Calculated properties

Within r²SCAN+rVV10, P4/mmm TiAl(101) on P63/mmc Ru(0001) is found to have a work of separation of 5.02 J/m², a shortest distance across of 2.36 Å and a contact potential of -0.72 eV.

titanium nitride (001) on top of Mo-terminated cubic perovskite-structured strontium molybdate(IV) (001) was studied in r²SCAN+rVV10 (remark: this method failed its lab check), where its work of separation equals 2.14 J/m² and its work of adhesion (at most twice the metal's surface energy) equals 2.14 J/m².

gold(001) on top of Mo-terminated A15-structured trimolybdenum silicide (001) was studied in r²SCAN+rVV10, where its work of separation equals 3.36 J/m², its work of adhesion (at most twice the metal's surface energy) equals 2.79 J/m², its contact angle equals 0 degrees and its spacing equals 1.33 Å.

Within r²SCAN+rVV10, I4/mmm Ba4As2O(001) on P-1 Nb2Se9(001) is found to have a work of separation of 0.95 J/m², a shortest distance across of 2.43 Å and an interface dipole of -1.83 eV.

Within r²SCAN+rVV10, the indium(101)/strontium titanate (100) interface (remark: this method failed a lab check: work of separation) is found to have a work of separation of 0.68 J/m².

the SrGa4(101)/niobium diboride (10-11) interface was studied in r²SCAN+rVV10, where its work of separation equals 2.12 J/m², its shortest distance across equals 2.24 Å and its contact potential equals 0.09 eV.

Within r²SCAN+rVV10, cobalt aluminide (110) on top of hafnium oxide (−111) (baddeleyite type) (remark: this method failed a lab check: a work of adhesion's change between two substrates) is found to have a work of separation of 1.30 J/m², a work of adhesion (at most twice the metal's surface energy) of 1.30 J/m² and a contact angle of 121 degrees.

Within r²SCAN+rVV10, the tantalum pentoxide (100)/CaCd2Sb2(0001) interface is found to have a work of separation of 0.45 J/m², a shortest distance across of 2.40 Å and an interface dipole of 0.24 eV.